Computed values

HISS run on beta-trisilicon tetranitride, Sb atom occupying a N lattice site, N sublattice position coordinated by 3 Si atoms, mean separation 1.74 Å, total spin magnetization 0 μB (charge state -2), 1 μB (charge state -3) (remark: it has rearranged away from the named sites; one charge is never the lowest (negative U); such barriers missed their lab check, and real ones can be far lower) finished: E_b,n (classical, CC diagram, q = -2 before capture) = 0.06 eV, Marcus activation energy for electron capture by the defect in charge state -2 = 0.06 eV
HSE06-D3//r²SCAN+rVV10 run on B2H6 bound to hydroxylated bixbyite-phase Y2O3(111), areal density of bridging OH 3.1/nm², coverage 0.52 per nm², reacted: split into BH4 (on Y) and BH2 (on O), 2 B-H bonds opened (remark: not checked against measurements; other products may be lower) finished: reactive adsorption energy E_ads vs. gas-phase adsorbate (more negative = stronger binding) = -2.60 eV
r²SCAN+rVV10//rev-vdW-DF2 run on the reaction SiSiSi* → Si2* + Si* on Ir(111) (remark: the same calculation in rev-vdW-DF2 missed its lab check; an adsorbate's atoms are at most weakly bonded to each other; the barrier may be too low, as DFT didn't follow the whole path; a reactant or product has no intact minimum) finished: reaction barrier measured from the adsorbed reactant = 0.42 eV
LAK on r²SCAN geometries run on amorphous In-Ga-Zn oxide (In:Ga:Zn = 1:1:4), O atom (bonded to 1 In, 1 Ga and 1 Zn at 1.88 to 2.12 Å), defect-free, quenched sample 4 (remark: such values missed their lab check; a learned potential made the glass) finished: C_Q(¹⁷O) = -3.74 MHz
ωB97X-D3(BJ) run on gas-phase ligand exchange Si(CH3)3(N(CH3)2) + Si2H6 → SiH(CH3)3 + CH3N(CH3)SiH2SiH3 finished: new Si–H bond length in the first product = 1.49 Å, Mayer bond order of the new Si-H bond in the first product = 0.94, Hirshfeld atomic charge of silicon in product 1 = 0.36 e, distance between the newly bonded Si and N atoms in the second product = 1.72 Å, Mayer bond order of the new Si-N bond in the second product = 1.12, Hirshfeld net atomic charge on the silicon atom at the site of reaction in the second product = 0.26 e
DFT (r2SCAN) run on monoclinic zirconium(IV) oxide, Co atom occupying a Zr lattice site, μ_tot(q = -1) = 4 μB, μ_tot(q = -2) = 3 μB (remark: this method missed its lab check) finished: ε(−/2−) − E_v = 1.74 eV, E_c − ε(−/2−) = 2.41 eV
RPBE//rev-vdW-DF2 run on reaction NiCp(NO)* → Ni(Cp)* + NO* on Al/Ni-terminated NiAl(110) (remark: this method puts whole depositions too far uphill) finished: reaction energy with each species adsorbed separately = 0.17 eV
optB88-vdW//rev-vdW-DF2 run on CC(O)O* → CO2* + C* on Mo(321) (remark: not checked against measurements) finished: reaction energy with each species adsorbed separately = 0.05 eV
PBEsol ΔSCF on r²SCAN geometries run on amorphous HfO2 between TiN(001) electrodes with 5.2 more O per nm², O atom (bonded to 1 Ti at 1.73 Å and 1 Hf at 2.22 Å with an angle of 134°; 2.1 Å into the amorphous HfO2 from the electrode's outer plane) in a stack (remark: atoms' shifts narrowly missed their lab check; one small model of the interface; the stack has a lower, rebuilt form; the oxide's binding energies are probably too high) finished: Fermi-level-referenced O 1s binding energy (calibrated with one measured line) = 529.56 eV
DFT (r2SCAN) run on amorphous Ga-Zn-O with Ga:Zn = 1:1, Zn atom (bonded to 3 O and 1 H; to 4 O without the defect; 1.70 Å from the defect) at an O vacancy holding one H (charge -1; as H on metal; the missing O was bonded to 2 Ga and 2 Zn; nearest metals Zn at 1.9 Å, Ga at 2.1 Å, Ga at 2.1 Å, Zn at 2.2 Å and Zn at 3.2 Å) (remark: such values missed their lab check; a learned potential made the glass; metals trap two of the electrons, and in HSE06 such forms are almost never as stable as charge +1; the sign means little, as η is near 1) finished: C_Q (e²qQ/h) of ⁶⁷Zn = 13.7 MHz, quadrupolar asymmetry = 0.90
rev-vdW-DF2 with HSE06 band edges run on cubic cadmium monosulfide (No. 216), P atom occupying a Cd lattice site, each chemical potential set to the energy per atom of the pure element (remark: not checked against measurements) finished: formation energy ΔE_f with the Fermi level at the center of the bandgap = 2.33 eV, ground-state defect charge for E_F − E_V = E_g/2 = 1 e
r²SCAN+rVV10 run on tetragonal (P42/nmc) HfO2 with Mg on 6.25% of the cation sites and compensating vacancies on 3.12% of the O sites, clamped to the polar phase's (111) plane at +2% biaxial strain, in its own lowest orientation, one quasi-random Hf30Mg2O62 cell (remark: this method missed its lab check; the tetragonal cell is distorted, and is tetragonal only on average) finished: mean strain-clamped static permittivity, electronic plus ionic = 27.0, strain-clamped static relative permittivity normal to the film, c axis at about 55° to the normal = 22.7, lowest principal static κ at fixed strain = 19.2, intermediate principal static κ at fixed strain = 28.3, largest eigenvalue of the static dielectric tensor at fixed strain = 33.6
r²SCAN + transition-state theory run on low-density a-InGaZnO4 (5.53 g/cm³) with interstitial H, 168-atom supercell, sample 8 (remark: a learned potential made the glass; the activation energy is too high, to judge by measurements) finished: activation energy of diffusion for the defect in the +1 charge state, 100–400 °C = 1.32 eV, log10 of the diffusion pre-exponential factor D_0 in cm²/s, charge state +1, 100 to 400 °C = -1.1
PBE0-D3(BJ)/SMD//B3LYP-D4 with 12 explicit outer waters run on dissociation of [Au(NH3)3(H2O)]³⁺ into [Au(NH3)3(OH)]²⁺ and H⁺ in water (remark: the same calculation in ωB97M-V/SMD missed its lab check; the method's mean absolute error on like measurements is 2.2 log units) finished: acidity constant pK_a at 25 °C = 1.0
rev-vdW-DF2 run on atomic O on the Si-terminated tetragonal WSi2(112) surface, O coverage 1.2 atoms/nm², lowest-energy site (remark: this method missed its lab check on pure metals) finished: ΔE_ads for H2O(g) + * → O* + H2(g) (negative if exothermic) = -1.02 eV
PBE0-D3(BJ)//ωB97X-D3(BJ) run on pre-abstraction complex for MoOF4 + H → MoOF3 + HF (gas phase), 2S+1 = 2 (remark: not checked against measurements) finished: enthalpy relative to the separated reactants at 298 K = 0.5 kJ mol⁻¹
RPBE on rescaled r²SCAN geometries run on one carbon atom introduced into the amorphous Ti42Si8N50 structure, averaged over structural models, ZPE neglected (remark: not checked against measurements; a site's energy may be too low, if the glass itself settled; a learned potential made the glass) finished: solution energy at the most stable site (per atom, from diamond) = -0.31 eV
RPBE//r²SCAN+rVV10 run on hydroxylated (101) surface of α-cristobalite SiO2 with 4.9 single silanol groups nm⁻², etch step (*O)3Si(OH) + HCl(g) + H2O(g) → (*O)3SiCl + H2O(g) + H2O(g) (HCl replacing OH, with H2O as the proton's relay), surface area of 1.63 nm² per cell (remark: not checked against measurements) finished: E_coads of both molecules before reaction (negative if bound) = -0.45 eV, energy of reaction between the separated reactants and the separated products = 0.13 eV, ΔE from separated reactants to adsorbed products, prior to desorption = 0.22 eV, co-desorption energy of the two gaseous products = -0.09 eV
hybrid DFT (HSE06) run on α-germanium(II) telluride, Er atom occupying a Ge lattice site finished: nearest-neighbour Er–Te distance, charge state +1 = 3.04 Å, Er displacement from the ideal lattice site, charge state +1 = 0.34 Å
transition-state theory on RPBE//r²SCAN+rVV10 run on Cl-covered Si(001)-2×1, reaction Ge (second layer) + Si (top layer) → Ge (top layer) + Si (second layer) (direct exchange between the top two layers; the two bonded atoms swap places directly, with no adatom or vacancy to help), A = 2.36 nm² per surface cell (remark: not checked against measurements) finished: log10 of k in 1/s for the activated step at a temperature of 400 °C = -10.7, log10 of k in 1/s for the activated step at a temperature of 600 °C = -5.2, log10 of k in 1/s for the activated step at a temperature of 800 °C = -1.7, log10 of k in 1/s for the activated step at a temperature of 1000 °C = 0.7
PBE0-D3(BJ)/SMD//B3LYP-D4 run on the aqueous reaction HBr + Mo(O)2(OH)(OMo(O)2(OH)) → Mo(O)2Br(OH) + Mo(O)2(OH)2, undissociated molecules at 1 mol/L in pure water, no explicit solvent (remark: checked against only a few measurements) finished: change in Gibbs energy on reaction at 25 °C = -17.0 kJ mol⁻¹
CCSD(T)//ωB97X-D3(BJ) run on gas-phase reaction e + SiH2 → SiH + H⁺ + 2e (remark: not checked against measurements) finished: E_th (thermochemical, 0 K) = 16.84 eV
scalar-relativistic ωB97M-V run on pair of neutral K and Pd atoms in vacuum, lowest electronic state found, head-on collision, vs. center-of-mass energy (remark: not checked against measurements) finished: distance of closest approach at 1000 eV = 0.580 Å, distance of closest approach at 3000 eV = 0.3954 Å
rev-vdW-DF2 run on SiClF2(ads) on the mixed Ni–Si termination of NiSi(010) (unit cell edges b < a < c) finished: d_min(Si_ads-Si_surf) = 2.34 Å, shortest Cl-Ni distance (adsorbate Cl, surface Ni) = 2.57 Å, F–Si bond distance in the adsorbate = 1.60 Å, Si–Cl bond distance in the adsorbate = 2.11 Å
harmonic transition-state theory on RPBE//rev-vdW-DF2 run on scission of SiF2I* into SiF2* and I* on the (011) face of PtSi terminated by Si (axes b < a < c) finished: log10 of the forward rate constant in s⁻¹ at 200 °C = 8.4, log10 of the forward rate constant in s⁻¹ at 300 °C = 9.2, log10 of the forward rate constant in s⁻¹ at 400 °C = 9.7, log10 of the reverse rate coefficient in s⁻¹ per surface site at 300 °C, for unit coverages of the reacting species = 6.8
r²SCAN-D4/SMD//B3LYP-D4 with 12 explicit outer waters run on aqueous-phase reaction C3H7NO2S = C3H6NO2S⁻ + H⁺, ligand, in any protonation state: L-cysteinate (remark: the method's mean absolute error on like measurements is 2.0 log units) finished: acidity constant pK_a at 25 °C = 7.5
r²SCAN-D4//ωB97X-D3(BJ) run on the gas-phase dissociation CH3CHF2 → CH3CF2 + H, parent molecule: 1,1-difluoroethane (remark: not checked against measurements) finished: dissociation energy at 0 K = 4.02 eV
hybrid DFT (HSE06) run on monoclinic hafnium(IV) oxide, C–F complex (C_O–F_i), charge 0, spin 1/2, on the O site with 3 Hf at a mean 2.08 Å, about C1 symmetry, nucleus: O with 1 C at 1.44 Å and 3 Hf at 2.11 to 2.21 Å, 1.44 Å from the atom with the most spin (remark: a lower, rearranged state exists) finished: oxygen-17 hyperfine interaction tensor eigenvalue closest to zero = 1.92 MHz, ¹⁷O HFC principal value A_ii (second largest in magnitude) = 3.22 MHz, ¹⁷O principal hyperfine coupling constant (largest in magnitude) = -51.3 MHz, core-polarization contribution to the ¹⁷O isotropic hyperfine coupling constant = 14.1 MHz
hybrid DFT (HSE06) run on monoclinic gallium sesquioxide, Mg–vacancy complex (Mg_Ga–Vac_O), most favourable atomic arrangement for each defect charge (remark: not checked against measurements) finished: ΔE_f (q = +1, E_F = E_VBM) at a hydrostatic volume change ΔV/V_0 = -1.5% = 115 meV, ΔE_f (q = +1, E_F = E_VBM) at a hydrostatic volume change ΔV/V_0 = +1.5% = -126 meV, ΔE_form (-2% biaxial strain, (001) plane, q = +1, E_F at VBM) = 91 meV, ΔE_form (+2% biaxial strain, (001) plane, q = +1, E_F at VBM) = -104 meV, ΔE_f (q = +1, E_F = E_VBM) at -1% strain under uniaxial stress along [100] = -17 meV, ΔE_f (q = +1, E_F = E_VBM) at +1% strain under uniaxial stress along [100] = 12 meV
rev-vdW-DF2//r²SCAN+rVV10 run on Cu(111) with an adatom, reaction Cu(HCOO)* → Cu(HCOO)(g) at the added Cu atom (originally bonded to 3 Cu), 1.37 nm² cell (remark: not checked against measurements) finished: energy to desorb the etch product = 2.84 eV
r²SCAN+rVV10 run on pristine Co(0001), reaction HfCl4 → HfCl3* + Cl* at a full inhibitor layer of acetylacetone (enol) (bound by Hacac → C5H7O2* + ½ H2; 2.7 per nm²), less one molecule per cell,, A = 1.47 nm² per cell (remark: not checked against measurements) finished: reaction energy before product desorption, relative to the separated reactants = -1.88 eV
DFT (r2SCAN) run on 4H-carborundum (No. 186), C–F complex (C_Si–F_C), 4H polytype, charge +3, Cs symmetry, atom: the defect's C, with 3 C as neighbours finished: maximum eigenvalue of the atom's 3×3 on-site Hessian block (all other atoms frozen) = 31.4 eV/Å², second-largest eigenvalue of the single-atom Hessian (all other atoms frozen) = 30.6 eV/Å², on-site force constant along the softest direction (all other atoms fixed) = 22.3 eV/Å²